Simulation summary

formula  space group  system  theory  surface energy [J/m2]
ordered Mg0.75Zn0.25O (100) surface  No. 44  8.7-Å-thick slab  r2SCAN+D3(BJ)  1.53